compound  symmetry  case  theory  remark  result
beta-trisilicon tetranitride  P63/m  Mg at the Si position adjacent to C at the Si position  r²SCAN  some electrons of C_Si–Mg_Si(-4) may be the host's own; C_Si–Mg_Si(-4) may not be converged  Eb for (C_{Si}–Mg_{Si})^{-4} formed from C_{Si}^{-2} + Mg_{Si}^{-2} (positive = bound) -1.00 eV
RbMnO2  P-1  (110) surface, ending in Rb over Rb, from the bulk band edges  r2SCAN+U  -  VBM depth below vacuum 2.38 eV